| formula | symmetry | case | theory | remark | result |
|---|---|---|---|---|---|
| orthorhombic Sc4Ru3Pd | Cmmm | - | rSCAN | - | density of states within about 0.2 eV of the Fermi level 0.484 states/eV per atom |
| orthorhombic NiPt2Cu3 | Pmmm | - | DFT-HSE06 | - | density of states within about 0.2 eV of the Fermi level 0.323 states/eV per atom; spin polarisation near the Fermi level -31.41 %; largest spin moment on one atom 1.343 μB |
| trigonal Cr2TaWN4 | P3m1 | - | SCAN | doubtful: the average over energy may be far from the value at the Fermi level itself, and can even change the other way | density of states within about 0.2 eV of the Fermi level 0.384 states/eV per atom |
| orthorhombic MgCd3Ga5 | Fmm2 | shear strain of +3.6% between the [100] and [001] directions | vdW-DF-cx | - | density of states within about 0.2 eV of the Fermi level 0.362 states/eV per atom |